Computed values

Formula; Space group; Method; Result
CeO8PaSi2; I-4m2, tetragonal; r2SCAN; "energy above the convex hull 35 meV/atom; cohesive energy per atom 6.99 eV per atom; ρ_calc 5.96 g/cm3; DFT+SOC formation energy -3.468 eV per atom"
Pb3UO6; Pnma; r2SCAN; "principal component of the electric field gradient at the uranium site 15.5 ×10²¹ V/m²; U-site field-gradient asymmetry parameter 0.27"
Sc6GeAs3S2; C2/m; r2SCAN; "Bader volume averaged over Sc sites 11.0 Å³; Bader volume averaged over Ge sites 29.7 Å³; Bader volume averaged over As sites 29.3 Å³; Bader volume averaged over S sites 26.4 Å³"
CaLaCuSn; F-43m; r2SCAN; "PDOS(E_F) of calcium 3d orbitals per eV per atom of Ca 0.20; PDOS(E_F) of lanthanum 5d orbitals per eV per atom of La 0.54; PDOS(E_F) of lanthanum 4f orbitals per eV per atom of La 0.088; PDOS(E_F) of copper 3d orbitals per eV per atom of Cu 0.030; PDOS(E_F) of tin 5s orbitals per eV per atom of Sn 0.017; PDOS(E_F) of tin 5p orbitals per eV per atom of Sn 0.13"